DFT results

1. cubic CoPdSi (F-43m, #216): SOGGA bulk modulus 200 GPa
2. cubic AgZnGe (F-43m, #216): PBEsol bulk modulus 82 GPa
3. tetragonal Ba2Ag2SeTeH2 (P4mm, #99): PET-MAD-S 1.6+D3(BJ) (machine-learned potential) bulk modulus 39 GPa
4. cubic MgHfPtPd (F-43m, #216): SevenNet-l3i5 (machine-learned potential) bulk modulus 145 GPa
5. rhombohedral HfSeH2 (R-3m, #166): MACE-MPA-0+D3(BJ) (machine-learned potential) bulk modulus 56 GPa
6. orthorhombic MgZrCo (Cmcm, #63): PET-OMat-S (machine-learned potential) bulk modulus 70 GPa
7. tetragonal BaCoNiAs2 (I-4m2, #119): PBEsol bulk modulus 76 GPa
8. CsNaLi2Te2 (P4mm): PET-OMat-S (machine-learned potential) bulk modulus 15 GPa
9. tetragonal LaLu2Ga2 (I4/mmm, #139): HSE06 bulk modulus 59 GPa
10. trigonal MgThI6 (P-31m, #162): BEEF-vdW bulk modulus 7 GPa
11. rhombohedral K3InCl6 (R-3, #148): BLYP bulk modulus 13 GPa
12. rhombohedral Ti6WMoC4 (R3m, #160): SevenNet-l3i5 (machine-learned potential) bulk modulus 177 GPa